Computed values

compound  system  method  mean bond length from W to Cl [Å]  mean bond length from W to hydroxide [Å]  mean bond length from W to water [Å]  number of hydrogen bonds donated to the outer waters  number of hydrogen bonds accepted from the outer waters
[WCl₂(OH)₃(H₂O)]- (solvent: water)  octahedral triplet, two unpaired electrons  B3LYP-D4/C-PCM with 12 explicit outer waters  2.476  1.979  2.240  5  8